DFT-PBEsol run on monoclinic FeNi4Al intermetallic in C2/m, (1 0 0) slab, 7.6 Å thick film finished: work function = 4.62 eV
r²SCAN+SOC run on WMo8 in I4/mmm, (100) surface, 9.4 Å film finished: work function = 3.76 eV
rMS-RPBEl run on MnP-type WP(0 1 0) slab, 8.1 Å thick film finished: work function = 4.38 eV
HSEsol run on trigonal vanadium molybdenum carbide (VMoC) in P3m1, (11-20) slab, 5.9 Å thick film finished: work function = 3.93 eV
r²SCAN+SOC run on NbW2Mo in Fm-3m, (110) surface, 11.2 Å film finished: work function = 4.66 eV
DFT-HSE06 run on hexagonal Sc3RuRh2Ga3 intermetallic in P-62m, (10-10) slab, 18.9 Å thick film finished: work function = 3.83 eV
r²SCAN+SOC run on AgGa4Al3 in C2/m, (010) surface, 5.8 Å film (remark: doubtful: the cells may differ in a second way, such as a distortion that only some of them made, so their differences needn't come from the stated change) finished: work function = 4.33 eV
AM05 run on trigonal Ni2Au3CuSn6 intermetallic in P-31m, (11-20) slab, 3.6 Å thick film finished: work function = 4.30 eV